Simulation summary

r2SCAN+rVV10 run on fluorine-terminated MgO(111) slab with 13.1 bridging F per nm², modified by substituting 2 F for each of 1.1 O atoms per nm², reaction O(surface) + 2 HF(g) → 2 F(surface) + H2O(g), 0.92 nm² cell (remark: not checked against measurements; a rebuilt layer, which a real surface needn't reach) finished: mean ΔE_rxn from zero up to this coverage = -0.11 eV
r2SCAN+rVV10 run on bare (111)-oriented rhodium surface, C atom (bonded to H and 2 C, and to Rh of the surface) of intact adsorbed hexafluoroacetylacetone (enol), coverage 1.01 per nm² finished: d_C-H = 1.09 Å, C-C bond length (min) = 1.44 Å, maximum C–C bond length = 1.47 Å, C–Rh(surf) bond length = 2.17 Å, vertical position with respect to the top non-H surface atom prior to adsorption = 2.1 Å
r2SCAN+rVV10 run on Si2H6 adsorbed on α-quartz SiO2(0001) with 9.7 geminal silanols per nm², coverage 0.70 per nm², intact finished: min. nonbonded d(Si···O), Si in adsorbate, O in surface = 3.30 Å, maximum adsorption-induced Si–Si bond length change = 0.004 Å, largest change in Si-H bond length on adsorption = -0.001 Å
LAK on r2SCAN geometries run on indium gallium oxide (amorphous, 1 In per 5 Ga), O atom (bonded to 2 In and 1 Ga; to 2 In and 2 Ga without the defect; 2.93 Å from the defect) at an O vacancy (charge 0; the missing O was bonded to 4 Ga; nearest metals Ga at 1.3 Å, Ga at 1.6 Å, Ga at 2.3 Å, Ga at 2.3 Å and Ga at 3.4 Å) (remark: such values missed their lab check; a learned potential made the glass) finished: oxygen-17 quadrupolar coupling C_Q = 2.94 MHz
PBEsol (partly with r2SCAN force constants) + T-matrix and Boltzmann transport run on BN (space group F-43m), iron substitutional on boron, charge +1, no free-carrier scattering, 1e20 defects/cm³ (remark: the same calculation in r2SCAN missed its lab check on dopants that give free carriers; from a small supercell, whose images affect the defect strongly) finished: avg. phonon-defect scattering rate (ΔM only, f = 3 THz) = 0.36 ns⁻¹, avg. phonon-defect scattering rate (ΔM only, f = 4 THz) = 1.4 ns⁻¹, avg. phonon-defect scattering rate (ΔM only, f = 6 THz) = 13 ns⁻¹, avg. phonon-defect scattering rate (ΔM only, f = 8 THz) = 130 ns⁻¹, avg. phonon-defect scattering rate (ΔM only, f = 12 THz) = 140 ns⁻¹, avg. phonon-defect scattering rate (ΔM only, f = 16 THz) = 71 ns⁻¹
DFT-HSE06 run on a C vacancy near the interface of SiO2 on 4H-SiC(11-20), 0.8 Å into the 4H-SiC from interface 2, at a site bonded to 1 O + 3 Si, Fermi level at the VBM of 4H-SiC, against graphite (remark: one site in one model; the defect moves or rebonds away from this site; not checked against measurements) finished: defect formation energy in charge state +2 = -4.36 eV, defect formation energy in charge state +1 = -1.99 eV
harmonic transition-state theory on optB88-vdW//rev-vdW-DF2 run on surface reaction CNH_ads → NH_ads + C_ads at the Si-terminated (10-12) surface of NbSi2 (remark: the same calculation in rev-vdW-DF2 missed its lab check on barriers) finished: log10 of the forward rate constant in s⁻¹ at 200 °C = 0.7, log10 of the forward rate constant in s⁻¹ at 300 °C = 2.9, log10 of the forward rate constant in s⁻¹ at 400 °C = 4.5
rev-vdW-DF2 run on CH3C(CH2)CH3 adsorbed on N-terminated ε-TaN(10-11) (remark: this method missed its lab check on binding energies) finished: harmonic Gibbs free energy of adsorption at 10 Pa and 200 °C = -0.57 eV, harmonic Gibbs free energy of adsorption at 10 Pa and 300 °C = -0.28 eV, harmonic Gibbs free energy of adsorption at 10 Pa and 400 °C = 0.00 eV
ωB97M(2)//PBE0-D3(BJ) run on gas-phase reaction SiMe2(OMe)2 + H2O → SiMe(OH)(OMe)2 + CH4 finished: reaction enthalpy ΔHr at T = 298 K = -112.5 kJ/mol
ωB97M-V//ωB97X-D3(BJ) run on gaseous Si(tBu)F2, name: (tert-butyl)difluorosilicon finished: Si 3p weight in the hole orbital created by vertical ionization = 44 %, Si 3s weight in the hole orbital created by vertical ionization = 18 %, C 2p weight in the hole orbital created by vertical ionization = 17 %, F 2p weight in the hole orbital created by vertical ionization = 10 %, weight of the vertical-ionisation hole orbital outside the span of the occupied free-atom shells = 5 %, root-mean-square (RMS) radius of the orbital from which the electron is removed in vertical ionization = 1.8 Å
ωB97M-V//ωB97X-D3(BJ) run on gas-phase ion-pair formation e⁻ + GaMe2(Me-amd) → GaMe(Me-amd)⁺ + CH3⁻ + e⁻, Me-amd: N,N'-dimethylacetamidinato (remark: not checked against measurements) finished: thermochemical threshold at 0 K = 8.37 eV
ωB97M-V//r2SCAN+rVV10 with a CCSD(T) cluster correction run on (111) surface of diamond covered with hydrogen except at the reaction site, reaction H(g) + Cl* → HCl(g) (abstraction by a radical) at a surface C atom, a neighbouring C bears H, 0.88 nm² cell (remark: r2SCAN+rVV10 missed its lab check on barriers; no saddle was found) finished: overall reaction barrier, maximum energy rise from any state to a subsequent state, including product desorption = 0.21 eV